1. CoMnNi3Pt3 (P-4m2), ε_biax = -2.25% in the (001) plane: WC DOS within ~0.2 eV of E_F 1.312 states/eV per atom, largest local magnetic moment (spin contribution) 2.975 μB
2. MnPd (R-3m): DFT-PBE (remark: not the ground state) DOS within ~0.2 eV of E_F 0.727 states/eV per atom, mean magnitude of the group velocity on the Fermi surface 4.780 10⁵ m/s, DOS spin polarization near E_F -53.23 %, largest local magnetic moment (spin contribution) 3.666 μB [experiment: MnPd (P4/mmm): ordered moment = 4.4 μB (for Mn, neutron diffraction)]
3. Ge2S2SeTe (P3m1): PBE+D3(BJ) DOS within ~0.2 eV of E_F 0.449 states/eV per atom
4. AsB2N (C2/m): DFT (LDA) DOS within ~0.2 eV of E_F 0.148 states/eV per atom
5. PdPtSi2 (Pmn2_1), uniaxial [100] strain of -1.2%: revPBE DOS within ~0.2 eV of E_F 0.256 states/eV per atom, E_strained − E_unstrained 0.888 meV/atom, applied uniaxial stress (σ > 0 for tension) -1.367 GPa
6. niobium(IV) selenide (NbSe2), two-dimensional structure, at the lattice parameters of NbS2: DFT-PBEsol DOS within ~0.2 eV of E_F 0.924 states/eV per atom
7. In2MnRh (Fm-3m), P = 3 GPa: DFT-PBE DOS within ~0.2 eV of E_F 0.771 states/eV per atom, mean magnitude of the group velocity on the Fermi surface 3.731 10⁵ m/s, DOS spin polarization near E_F -44.82 %, largest local magnetic moment (spin contribution) 3.523 μB
8. FeMnTa2 (P4/mmm): DFT-r2SCAN DOS within ~0.2 eV of E_F 0.579 states/eV per atom, mean magnitude of the group velocity on the Fermi surface 3.837 10⁵ m/s, DOS spin polarization near E_F 58.42 %, largest local magnetic moment (spin contribution) 1.429 μB
9. NbSi4Ta2Zr (Pmmm), P = 6 GPa: DFT-PBEsol DOS within ~0.2 eV of E_F 0.457 states/eV per atom
10. Al2CoCu (Cmme): DFT-PBE DOS within ~0.2 eV of E_F 0.117 states/eV per atom
11. AuCuSn2 (P-3m1): PBEsol+SOC DOS within ~0.2 eV of E_F 0.324 states/eV per atom, mean magnitude of the group velocity on the Fermi surface 11.18 10⁵ m/s
12. Ti3PdSi4 (Pm), +2% biaxial strain in the (001) plane, other dimensions held: LAK DOS within ~0.2 eV of E_F 0.581 states/eV per atom
13. Cu6GaPt (P4/mmm), ε_biax = -3% in the (110) plane: RPBE DOS within ~0.2 eV of E_F 0.349 states/eV per atom
14. PdCo2Si6 (P-3m1): DFT (LDA) DOS within ~0.2 eV of E_F 0.262 states/eV per atom
15. Ga4Sb3P (P-43m): DFT (LDA) DOS within ~0.2 eV of E_F 0.039 states/eV per atom
16. Pd3Al (Pm-3m): DFT-PBEsol DOS within ~0.2 eV of E_F 0.780 states/eV per atom, mean magnitude of the group velocity on the Fermi surface 3.547 10⁵ m/s
17. AsGaInN (P3m1): DFT-PBE DOS within ~0.2 eV of E_F 0.113 states/eV per atom
18. RuCu (Pm-3m), on the lattice of NiCu: DFT-PBE DOS within ~0.2 eV of E_F 0.945 states/eV per atom, mean magnitude of the group velocity on the Fermi surface 4.610 10⁵ m/s
19. NbW2 (Fmmm): rev-vdW-DF2 DOS within ~0.2 eV of E_F 0.456 states/eV per atom, mean magnitude of the group velocity on the Fermi surface 7.942 10⁵ m/s
20. ordered Hf0.5Ti0.5Si0.75Ge0.25 (Pm): DFT-PBE DOS within ~0.2 eV of E_F 0.320 states/eV per atom
21. L12 Pt3Sn (Pm-3m): MS2 DOS within ~0.2 eV of E_F 0.301 states/eV per atom, mean magnitude of the group velocity on the Fermi surface 3.271 10⁵ m/s
22. Al2CoNi (Cmcm), ε_biax = +2% in the (001) plane: DFT (LDA) DOS within ~0.2 eV of E_F 0.739 states/eV per atom, largest local magnetic moment (spin contribution) 0.000 μB
23. La2MoN2O2 (P-6m2): DFT-PBEsol DOS within ~0.2 eV of E_F 0.274 states/eV per atom, DOS spin polarization near E_F -31.37 %, largest local magnetic moment (spin contribution) 0.919 μB
24. GeInP (P6_3/mmc): r2SCAN+SOC (remark: doubtful: it relaxed to a cell whose proportions differ from the given one's by over 8%) DOS within ~0.2 eV of E_F 0.408 states/eV per atom
25. CoCu2In (P4mm): DFT-PBEsol DOS within ~0.2 eV of E_F 0.708 states/eV per atom, mean magnitude of the group velocity on the Fermi surface 3.343 10⁵ m/s, DOS spin polarization near E_F -24.01 %, largest local magnetic moment (spin contribution) 0.598 μB
26. CoNiGeSi (Pmc21): DFT-PBE DOS within ~0.2 eV of E_F 0.358 states/eV per atom
27. Se4SnTi, two-dimensional structure: PW91 DOS within ~0.2 eV of E_F 0.203 states/eV per atom
28. AlGaTe3 (C2/m): DFT-r2SCAN (remark: doubtful) DOS within ~0.2 eV of E_F 0.039 states/eV per atom
29. As2BeGe (R3m): DFT-PBEsol DOS within ~0.2 eV of E_F 0.045 states/eV per atom
30. Cr2N5Ti2Zr (R3m): DFT-PBE DOS within ~0.2 eV of E_F 0.362 states/eV per atom, DOS spin polarization near E_F -20.83 %, largest local magnetic moment (spin contribution) 2.312 μB
31. RhRu (C2), P = 16 GPa: LAK DOS within ~0.2 eV of E_F 0.857 states/eV per atom
32. Au5Rb (P6/mmm): revPBE DOS within ~0.2 eV of E_F 0.223 states/eV per atom